We ran r2SCAN on a (112) slab of LaMgGe (P4/nmm, No. 129) and found that its vacuum work function is 3.21 eV.
When a (21-31) slab of YNi3Cu2 (P6/mmm, No. 191) (without spin polarization) is calculated with r2SCAN, the vacuum work function is 4.18 eV.
When a (10-10) slab of PdReN2 (P6_3/mmc, No. 194) is calculated with r2SCAN, the vacuum work function is 5.26 eV.
We ran r2SCAN on a (111) slab of Ac (Fm-3m, No. 225) and found that its vacuum work function is 2.99 eV.
When a (12-32) slab of Zr2Fe3Co (R-3m, No. 166) is calculated with r2SCAN, the vacuum work function is 3.74 eV.
We ran r2SCAN on a (010) slab of Ti18O17N13 (Amm2, No. 38) and found that its vacuum work function is 5.90 eV.
When the (100) surface of Pt8Cu (I4/mmm) is calculated with r2SCAN, the vacuum work function is 5.31 eV.
We ran r2SCAN on a (100) slab of LaFe4P2 (P4_2/mnm, No. 136) and found that its vacuum work function is 4.34 eV.